Relaxed structures from a DFT study of a free-standing (001) film of 6 cation layers cut from monoclinic (P21/c) Hf0.5Zr0.5O2; Hf and Zr in alternate planes, 2×1 cell, bare, doped with 1 Ge for Hf per 53 Å² cell

They can include metastable forms, forms that only their symmetry keeps from distorting, and reference structures, such as a clean host or a free molecule. Many lattices were held, and may come from another functional. Learned potentials proposed many of the starting structures, and made any amorphous part.

A film (1 Ge, 11 Hf, 48 O and 12 Zr atoms), relaxed in r2SCAN+rVV10:
72
Lattice="10.2174 0 0 0 5.2076 0 0 0 29.3" pbc="T T F"
O 9.202 1.468 7.018
O 6.863 4.336 7.057
O 4.003 4.424 7.111
O 1.074 4.079 7.24
Zr 5.463 3.399 8.007
Hf 8.015 0.357 8.066
Zr 0.091 2.679 8.149
Hf 2.537 4.854 8.353
O 6.671 1.752 8.623
O 1.621 1.479 8.692
O 8.933 3.983 9.158
O 3.862 3.588 9.481
O 3.817 0.939 9.634
O 9.075 1.35 9.693
O 6.322 4.079 9.797
O 1.245 3.832 9.9
Hf 2.594 2.305 10.54
Hf 7.561 2.5 10.484
Zr 4.788 4.97 10.948
Zr 9.941 4.999 10.872
O 1.235 1.07 11.405
O 6.333 1.174 11.36
O 8.357 3.914 11.809
O 3.23 3.853 11.964
O 3.652 1.293 12.229
O 8.753 1.327 12.218
O 5.701 4.131 12.677
O 0.529 4.165 12.667
Hf 7.243 0.247 13.137
Hf 2.111 0.202 13.175
Zr 9.479 2.809 13.526
Zr 4.366 2.816 13.571
O 0.861 1.566 14.012
O 5.962 1.551 14.013
O 2.8 3.933 14.546
O 7.937 3.952 14.456
O 8.334 1.302 14.832
O 3.23 1.281 14.856
O 0.093 3.6 15.36
O 5.187 3.588 15.383
Hf 1.696 2.388 15.809
Hf 6.786 2.354 15.807
Zr 9.067 5.001 16.142
Zr 3.929 4.978 16.212
O 0.463 1.022 16.643
O 5.56 0.984 16.664
O 7.53 3.881 17.053
O 2.38 3.859 17.156
O 2.817 1.297 17.546
O 7.906 1.301 17.497
O 4.75 4.185 18.027
O 9.869 4.254 17.989
Hf 6.39 0.137 18.477
Hf 1.248 0.23 18.476
Zr 8.648 2.829 18.739
Zr 3.555 2.787 18.857
O 5.174 1.536 19.338
O 0.077 1.689 19.273
O 6.992 3.649 19.525
O 2.049 3.959 19.729
O 7.553 1.019 20.274
O 2.342 1.311 20.312
O 9.521 3.832 20.579
O 4.473 3.65 20.683
Zr 6.037 2.433 21.136
Hf 0.775 2.523 21.12
Zr 3.242 5.003 21.423
Ge 8.494 5.079 21.382
O 9.734 1.064 21.935
O 4.762 1.103 22.005
O 7.302 3.975 22.11
O 1.927 3.733 22.282

A film (1 Ge, 11 Hf, 48 O and 12 Zr atoms), relaxed in r2SCAN+rVV10:
72
Lattice="10.2174 0 0 0 5.2076 0 0 0 29.3" pbc="T T F"
O 9.244 1.513 6.975
O 6.911 4.389 7
O 4.044 4.46 7.047
O 1.119 4.122 7.186
Zr 5.511 3.448 7.946
Hf 8.054 0.403 8.024
Zr 0.134 2.727 8.099
Hf 2.584 4.9 8.293
O 1.659 1.522 8.645
O 6.716 1.806 8.572
O 8.983 4.032 9.111
O 3.914 3.64 9.424
O 3.868 0.991 9.558
O 9.117 1.401 9.652
O 6.377 4.142 9.729
O 1.297 3.886 9.844
Hf 7.607 2.56 10.432
Hf 2.645 2.353 10.475
Zr 9.993 5.049 10.824
Zr 4.84 5.028 10.884
O 6.389 1.225 11.302
O 1.282 1.128 11.361
O 8.412 3.964 11.761
O 3.282 3.908 11.907
O 3.708 1.343 12.144
O 8.808 1.374 12.184
O 0.586 4.205 12.612
O 5.763 4.174 12.597
Hf 2.166 0.252 13.111
Hf 7.297 0.291 13.086
Zr 4.423 2.862 13.496
Zr 9.533 2.86 13.487
O 6.018 1.6 13.943
O 0.898 1.595 13.984
O 7.99 3.999 14.411
O 2.849 3.973 14.493
O 3.288 1.323 14.738
O 8.379 1.348 14.808
O 5.249 3.64 15.287
O 0.157 3.679 15.31
Hf 1.762 2.434 15.743
Hf 6.827 2.409 15.749
Zr 3.979 5.032 16.129
Zr 9.113 5.043 16.115
O 5.631 1.01 16.58
O 0.441 1.154 16.644
O 7.593 3.893 17.018
O 2.422 3.944 17.116
O 2.879 1.376 17.336
O 7.94 1.305 17.511
O 4.847 4.182 17.895
O 9.953 4.257 17.96
Hf 6.398 0.147 18.392
Hf 1.36 0.302 18.387
Zr 8.828 2.795 18.663
Zr 3.562 2.869 18.817
O 5.186 1.517 19.224
O 0.013 1.54 19.32
O 7.102 3.618 19.521
O 1.945 4 19.71
O 2.481 1.376 19.91
O 7.348 0.751 20.513
O 4.358 3.581 20.599
O 9.37 3.573 20.76
Hf 0.994 2.457 21.072
Ge 7.791 4.322 21.072
Zr 5.645 2.132 21.186
Zr 2.85 5.057 21.511
O 1.158 0.801 22.04
O 4.489 0.922 22.116
O 6.877 3.445 22.238
O 2.11 3.444 22.325

A film (1 Ge, 11 Hf, 48 O and 12 Zr atoms), relaxed in r2SCAN+rVV10:
72
Lattice="10.2174 0 0 0 5.2076 0 0 0 29.3" pbc="T T F"
O 9.201 1.512 7.012
O 6.866 4.39 7.031
O 4.004 4.484 7.093
O 1.087 4.112 7.223
Zr 5.463 3.456 7.979
Hf 8.007 0.405 8.058
Zr 0.093 2.725 8.137
Hf 2.537 4.899 8.342
O 6.66 1.806 8.608
O 1.611 1.515 8.693
O 8.941 4.037 9.133
O 3.87 3.633 9.463
O 3.816 0.987 9.621
O 9.063 1.402 9.693
O 6.334 4.151 9.762
O 1.253 3.88 9.883
Hf 2.595 2.351 10.53
Hf 7.549 2.559 10.46
Zr 4.799 5.023 10.929
Zr 9.943 5.042 10.86
O 1.233 1.125 11.409
O 6.336 1.238 11.365
O 8.387 3.926 11.776
O 3.252 3.898 11.943
O 3.66 1.335 12.219
O 8.768 1.322 12.236
O 0.564 4.177 12.631
O 5.724 4.179 12.643
Hf 2.128 0.228 13.16
Hf 7.23 0.31 13.154
Zr 9.509 2.828 13.486
Zr 4.384 2.869 13.554
O 0.863 1.554 14.034
O 5.981 1.625 14.041
O 7.993 3.989 14.391
O 2.822 3.98 14.527
O 3.256 1.344 14.848
O 8.331 1.369 14.874
O 0.124 3.621 15.312
O 5.227 3.718 15.316
Hf 1.7 2.402 15.804
Hf 6.829 2.526 15.835
Zr 9.11 5.029 16.078
Zr 3.999 5.07 16.195
O 0.486 0.997 16.658
O 5.575 1.177 16.701
O 7.417 4.261 16.873
O 2.444 3.908 17.107
O 2.796 1.314 17.519
O 7.968 1.702 17.642
O 9.873 4.076 17.927
O 4.86 4.215 17.983
Hf 1.269 0.143 18.442
Zr 6.506 0.231 18.45
Zr 3.629 2.814 18.744
Ge 8.915 2.827 18.809
O 10.136 1.523 19.237
O 5.079 1.483 19.33
O 7.48 3.777 19.456
O 2.075 3.815 19.653
O 2.229 1.075 20.229
O 7.256 0.945 20.413
O 9.66 3.547 20.522
O 4.47 3.57 20.63
Hf 5.768 2.13 21.213
Hf 0.77 2.201 21.162
Zr 8.297 4.722 21.366
Zr 3.102 4.765 21.397
O 9.816 0.843 21.996
O 4.524 0.888 22.105
O 7.024 3.44 22.18
O 1.906 3.458 22.288

A film (1 Ge, 11 Hf, 48 O and 12 Zr atoms), relaxed in r2SCAN+rVV10:
72
Lattice="10.2174 0 0 0 5.2076 0 0 0 29.3" pbc="T T F"
O 9.202 1.513 7.022
O 6.881 4.388 7.034
O 4.019 4.493 7.083
O 1.092 4.108 7.221
Zr 5.473 3.454 7.974
Hf 8.011 0.406 8.069
Zr 0.094 2.729 8.143
Hf 2.547 4.901 8.328
O 6.667 1.806 8.619
O 1.611 1.513 8.69
O 8.945 4.04 9.149
O 3.872 3.627 9.441
O 3.819 0.983 9.617
O 9.067 1.406 9.701
O 6.337 4.146 9.761
O 1.257 3.885 9.884
Hf 2.6 2.353 10.52
Hf 7.553 2.556 10.479
Zr 4.796 5.012 10.921
Zr 9.955 5.051 10.861
O 1.234 1.138 11.411
O 6.335 1.227 11.363
O 8.379 3.956 11.8
O 3.26 3.883 11.914
O 3.658 1.314 12.217
O 8.763 1.363 12.233
O 5.744 4.141 12.62
O 0.549 4.212 12.649
Hf 7.261 0.272 13.134
Hf 2.105 0.264 13.176
Zr 4.399 2.843 13.514
Zr 9.499 2.856 13.522
O 5.968 1.545 14.026
O 0.877 1.628 14.046
O 2.869 3.972 14.451
O 7.951 3.987 14.463
O 8.36 1.347 14.853
O 3.23 1.356 14.868
O 5.24 3.636 15.307
O 0.118 3.704 15.321
Hf 6.811 2.398 15.797
Hf 1.72 2.523 15.84
Zr 3.993 5.03 16.099
Zr 9.117 5.066 16.177
O 5.593 1.005 16.658
O 0.468 1.168 16.703
O 2.305 4.254 16.899
O 7.557 3.909 17.08
O 7.905 1.314 17.516
O 2.866 1.692 17.643
O 4.769 4.071 17.931
O 9.965 4.215 17.982
Hf 6.385 0.145 18.437
Zr 1.393 0.222 18.457
Zr 8.743 2.81 18.736
Ge 3.807 2.822 18.813
O 5.029 1.518 19.24
O 10.189 1.482 19.331
O 2.37 3.763 19.468
O 7.192 3.817 19.639
O 7.339 1.074 20.225
O 2.148 0.935 20.418
O 4.555 3.544 20.526
O 9.587 3.57 20.625
Hf 0.664 2.129 21.212
Hf 5.88 2.194 21.163
Zr 3.191 4.715 21.373
Zr 8.217 4.764 21.39
O 4.708 0.839 22.003
O 9.634 0.889 22.101
O 1.919 3.434 22.19
O 7.02 3.456 22.278

A film (1 Ge, 11 Hf, 48 O and 12 Zr atoms), relaxed in r2SCAN+rVV10:
72
Lattice="10.2174 0 0 0 5.2076 0 0 0 29.2" pbc="T T F"
O 9.195 1.418 6.99
O 6.862 4.292 7.018
O 3.998 4.371 7.067
O 1.07 4.027 7.202
Hf 8.006 0.309 8.039
Zr 5.461 3.352 7.964
Zr 0.086 2.632 8.115
Hf 2.534 4.804 8.311
O 6.663 1.706 8.592
O 1.615 1.428 8.654
O 8.931 3.938 9.126
O 3.863 3.54 9.437
O 3.816 0.891 9.587
O 9.065 1.306 9.669
O 6.324 4.039 9.751
O 1.244 3.785 9.859
Hf 2.594 2.257 10.495
Hf 7.551 2.457 10.452
Zr 9.938 4.949 10.836
Zr 4.789 4.925 10.904
O 6.335 1.124 11.328
O 1.232 1.023 11.363
O 8.358 3.861 11.778
O 3.235 3.806 11.916
O 3.652 1.244 12.178
O 8.754 1.271 12.205
O 0.531 4.11 12.622
O 5.713 4.066 12.621
Hf 2.107 0.153 13.124
Hf 7.245 0.187 13.112
Zr 4.373 2.766 13.519
Zr 9.483 2.761 13.499
O 0.868 1.522 13.972
O 5.948 1.475 13.977
O 7.931 3.887 14.426
O 2.806 3.886 14.487
O 3.232 1.238 14.797
O 8.336 1.236 14.839
O 0.115 3.579 15.311
O 5.201 3.552 15.327
Hf 1.698 2.342 15.763
Hf 6.8 2.308 15.761
Zr 3.931 4.946 16.132
Zr 9.06 4.912 16.163
O 0.43 1.003 16.6
O 5.527 0.981 16.641
O 7.613 3.688 17.016
O 2.474 3.809 17.091
O 2.809 1.285 17.468
O 7.752 1.186 17.596
O 9.909 4.19 17.965
O 4.859 4.259 17.984
Ge 6.208 0.305 18.31
Hf 1.209 0.275 18.433
Zr 3.568 2.827 18.758
Zr 8.537 2.876 18.797
O 5.289 1.58 19.245
O 10.203 1.654 19.229
O 7.169 4.44 19.472
O 2.08 4.015 19.624
O 2.374 1.372 20.169
O 7.611 1.724 20.445
O 4.439 3.691 20.545
O 9.532 3.792 20.546
Hf 0.803 2.531 21.063
Hf 5.895 2.496 21.193
Zr 3.205 5.038 21.326
Zr 8.324 5.181 21.281
O 4.705 1.119 22
O 9.945 1.139 21.955
O 7.009 3.95 22.142
O 1.97 3.776 22.21

A film (1 Ge, 11 Hf, 48 O and 12 Zr atoms), relaxed in r2SCAN+rVV10:
72
Lattice="10.2174 0 0 0 5.2076 0 0 0 29.3" pbc="T T F"
O 6.709 4.437 6.997
O 9.051 1.458 7.123
O 3.822 4.553 7.076
O 0.945 4.028 7.269
Zr 5.281 3.524 7.92
Hf 7.802 0.388 8.145
Zr 10.145 2.689 8.218
Hf 2.367 4.873 8.376
O 6.473 1.881 8.563
O 1.415 1.458 8.791
O 8.79 4.011 9.173
O 3.732 3.617 9.444
O 3.633 0.97 9.638
O 6.237 4.346 9.68
O 8.79 1.33 9.847
O 1.127 3.853 9.939
Hf 7.304 2.639 10.409
Hf 2.456 2.338 10.576
Zr 4.732 5.135 10.92
Zr 9.794 4.957 10.955
O 5.882 1.654 11.347
O 1.053 1.107 11.483
O 8.506 3.513 11.792
O 3.364 3.852 11.957
O 3.496 1.288 12.239
O 8.502 0.895 12.484
O 5.886 4.299 12.601
O 0.577 4.052 12.659
Hf 2.076 0.124 13.194
Ge 7.163 0.112 13.356
Zr 4.524 2.736 13.441
Zr 9.478 2.689 13.527
O 6.15 1.432 14.038
O 0.872 1.49 14.067
O 7.961 4.11 14.45
O 2.916 3.863 14.484
O 3.322 1.254 14.819
O 8.513 1.51 15.077
O 5.3 3.556 15.241
O 0.168 3.635 15.301
Hf 1.785 2.391 15.766
Hf 6.874 2.379 15.89
Zr 4.045 4.95 16.138
Zr 9.191 5.039 16.177
O 5.65 0.977 16.647
O 0.566 1.043 16.677
O 2.499 3.868 17.098
O 7.639 3.881 17.11
O 2.932 1.295 17.491
O 7.974 1.306 17.6
O 4.92 4.117 17.932
O 10.007 4.214 17.997
Hf 1.386 0.223 18.464
Hf 6.461 0.184 18.485
Zr 3.647 2.793 18.792
Zr 8.775 2.822 18.811
O 5.231 1.548 19.306
O 0.148 1.589 19.3
O 2.174 3.944 19.691
O 7.274 3.928 19.713
O 2.478 1.269 20.247
O 7.569 1.254 20.312
O 4.59 3.681 20.593
O 9.683 3.665 20.638
Hf 0.927 2.39 21.159
Hf 6.029 2.391 21.167
Zr 3.324 4.949 21.401
Zr 8.425 4.947 21.437
O 4.84 1.04 22.027
O 9.981 1.025 22.025
O 2.099 3.649 22.28
O 7.179 3.654 22.303

A film (1 Ge, 11 Hf, 48 O and 12 Zr atoms), relaxed in r2SCAN+rVV10:
72
Lattice="10.2174 0 0 0 5.2076 0 0 0 29.2" pbc="T T F"
O 9.139 1.424 7.049
O 6.835 4.421 6.98
O 3.986 4.474 7.049
O 1.128 3.971 7.185
Zr 5.456 3.458 7.933
Hf 7.905 0.382 8.127
Zr 0.06 2.645 8.109
Hf 2.527 4.829 8.306
O 6.647 1.873 8.648
O 1.518 1.382 8.732
O 8.949 4.001 9.063
O 3.87 3.597 9.44
O 3.799 0.965 9.564
O 6.332 4.273 9.652
O 9.021 1.406 9.756
O 1.241 3.79 9.847
Hf 2.593 2.305 10.498
Hf 7.566 2.681 10.5
Zr 9.996 5.02 10.737
Zr 4.815 5.055 10.894
O 6.337 1.309 11.333
O 1.257 1.032 11.394
O 8.251 4.367 11.538
O 3.218 3.905 11.906
O 3.64 1.319 12.174
O 8.722 1.867 12.345
O 5.743 4.153 12.565
O 0.394 4.127 12.652
Hf 2.079 0.183 13.125
Zr 7.349 0.339 13.057
Zr 4.415 2.851 13.463
Ge 9.653 2.867 13.597
O 0.799 1.624 13.916
O 5.937 1.539 13.959
O 8.124 3.824 14.278
O 2.822 3.892 14.475
O 3.178 1.229 14.753
O 8.299 1.172 14.832
O 0.12 3.539 15.266
O 5.258 3.636 15.258
Hf 1.73 2.349 15.745
Hf 6.823 2.337 15.704
Zr 9.082 4.941 16.088
Zr 3.967 4.963 16.113
O 0.495 0.946 16.541
O 5.558 1.021 16.576
O 7.526 3.853 16.996
O 2.418 3.84 17.065
O 2.832 1.286 17.439
O 7.934 1.289 17.444
O 4.802 4.181 17.927
O 9.914 4.165 17.928
Hf 1.282 0.189 18.383
Hf 6.391 0.208 18.38
Zr 3.558 2.794 18.742
Zr 8.665 2.789 18.726
O 0.064 1.573 19.198
O 5.167 1.573 19.219
O 2.07 3.934 19.642
O 7.185 3.941 19.614
O 2.396 1.259 20.183
O 7.5 1.263 20.185
O 4.478 3.65 20.558
O 9.584 3.64 20.553
Hf 0.84 2.381 21.075
Hf 5.943 2.378 21.083
Zr 3.223 4.936 21.345
Zr 8.336 4.936 21.331
O 4.773 1.014 21.941
O 9.89 1.007 21.926
O 1.993 3.633 22.22
O 7.1 3.643 22.208

A film (1 Ge, 11 Hf, 48 O and 12 Zr atoms), relaxed in r2SCAN+rVV10:
72
Lattice="10.2174 0 0 0 5.2076 0 0 0 29.2" pbc="T T F"
O 9.177 1.521 6.988
O 6.847 4.415 6.991
O 3.98 4.493 7.044
O 1.063 4.123 7.18
Zr 5.444 3.475 7.932
Hf 7.982 0.419 8.036
Zr 0.071 2.741 8.101
Hf 2.517 4.91 8.295
O 1.592 1.528 8.646
O 6.642 1.833 8.57
O 8.921 4.048 9.105
O 3.855 3.646 9.416
O 3.798 0.998 9.572
O 9.039 1.415 9.675
O 6.318 4.183 9.715
O 1.232 3.888 9.836
Hf 7.531 2.591 10.423
Hf 2.574 2.363 10.477
Zr 9.929 5.055 10.833
Zr 4.779 5.039 10.885
O 6.312 1.271 11.319
O 1.234 1.118 11.359
O 8.352 3.963 11.746
O 3.229 3.907 11.889
O 3.646 1.342 12.168
O 8.768 1.359 12.241
O 0.551 4.181 12.592
O 5.7 4.195 12.61
Hf 2.109 0.239 13.121
Hf 7.23 0.328 13.098
Zr 4.359 2.861 13.484
Zr 9.48 2.884 13.509
O 0.837 1.569 13.971
O 5.932 1.601 14
O 8.052 4.157 14.357
O 2.887 3.988 14.484
O 3.237 1.319 14.789
O 8.17 1.471 14.946
O 0.143 3.636 15.287
O 5.294 3.574 15.319
Ge 6.635 2.325 15.661
Hf 1.663 2.351 15.762
Zr 8.984 4.945 16.133
Zr 3.998 5 16.125
O 0.435 0.968 16.572
O 5.707 1.053 16.584
O 7.539 3.422 16.871
O 2.45 3.837 17.047
O 2.824 1.26 17.435
O 8.064 0.899 17.69
O 9.912 4.053 17.882
O 4.791 4.209 17.914
Hf 1.257 0.123 18.357
Hf 6.361 0.177 18.493
Zr 8.674 2.652 18.683
Zr 3.55 2.785 18.733
O 0.07 1.478 19.237
O 5.152 1.583 19.245
O 2.06 3.894 19.629
O 7.206 3.85 19.577
O 2.411 1.234 20.176
O 7.439 1.196 20.273
O 9.588 3.564 20.518
O 4.499 3.683 20.536
Hf 0.846 2.334 21.078
Hf 5.925 2.372 21.116
Zr 8.37 4.879 21.32
Zr 3.217 4.927 21.352
O 9.912 0.947 21.938
O 4.725 1.029 21.974
O 1.995 3.604 22.211
O 7.1 3.637 22.212
